tetragonal Pb₂NbTiO₆ (P4/mmm) | PBE | wavenumber of the lowest-lying optical phonon at the Brillouin zone centre (negative if imaginary): -35.87 cm⁻¹